DFT results

neutral Tc atom interacting with a neutral Ir atom in vacuum, classical trajectories on the repulsive branch of the lowest potential curve found, at the stated c.m. energy / scalar-relativistic MP2 (remark: not checked against measurements; less sure, as one determinant describes the pair poorly; far from CCSD(T), as second order isn't enough) / diffusion cross section at 100 eV 4.83 Å²